DFT results

InMn3Ti5 (Imm2, #44) / DFT-PBEsol (remark: doubtful: the cell and its end members may not have kept one structure) / energy of mixing from Ti8In and Mn8In in the I4/mmm structure -179.4 meV/atom
InMn5Ti3 (Imm2, #44) / MACE-MPA-0 (machine-learned potential) (remark: doubtful: the cell and its end members may not have kept one structure) / energy of mixing from Ti8In and Mn8In in the I4/mmm structure -124.4 meV/atom